Computed values

compound, symmetry, method, remark, calculated Eg [eV]
Mn3Fe2Co, Cmm2, r²SCAN, doubtful: it relaxed to a cell whose proportions differ from the given one's by over 8%, 0.00